At the HSE level, Pd2B in No. 58 shows a bulk modulus K of 186 GPa. According to GGA-PBEsol, RbZnAs in No. 194 has a bulk modulus K of 34 GPa. At the MACE-MPA-0 (machine-learned potential) level, Ta8MnFeP2 in No. 89 (1 + 1 superlattice) shows a bulk modulus K of 269 GPa. At the rVV10 level, PdTeSe in P3m1 (1 + 1 superlattice) shows a bulk modulus K of 62 GPa. According to PET-MAD-S 1.6 (machine-learned potential), LiPdAu in No. 115 (2 + 2 superlattice) has a bulk modulus K of 91 GPa. According to HSE, LiCo2Si in Fm-3m has a bulk modulus K of 197 GPa. At the SG4 level, MgP2 in No. 98 shows a bulk modulus K of 49 GPa. According to MACE-MPA-0 (machine-learned potential), V2CoIrNi2Si6 in No. 6 (1 + 1 superlattice) has a bulk modulus K of 153 GPa. According to PET-OMat-S (machine-learned potential), Hf2Ni8AgHg in No. 115 (1 + 1 superlattice) has a bulk modulus K of 175 GPa. At the MACE-MPA-0 (machine-learned potential) level, ordered Si0.5Sn0.25Ge0.25 in No. 115 (3 + 3 superlattice) shows a bulk modulus K of 69 GPa. According to PET-OMat-S (machine-learned potential), CsRbCd2SbBi in No. 28 (2 + 2 superlattice) has a bulk modulus K of 16 GPa. At the SevenNet-0 (machine-learned potential) level, Zr4C3S in Cmmm shows a bulk modulus K of 219 GPa. At the r²SCAN level, OsRuN4 in Pmn21 (2 + 2 superlattice) shows a bulk modulus K of 348 GPa. At the GGA-PBEsol level, AlGaTe2 in P4/nmm (2 + 2 superlattice) shows a bulk modulus K of 57 GPa. According to MACE-MPA-0 (machine-learned potential), SnS2 in No. 122 has a bulk modulus K of 11 GPa. In the lab, SnS2 (berndtite, P-3m1) shows a bulk modulus of 29 GPa (single crystal, linear P-V fit to 5 GPa, static compression). At the PET-OMat-S (machine-learned potential) level, MgZnPN3 in No. 8 (1 + 1 superlattice) shows a bulk modulus K of 158 GPa.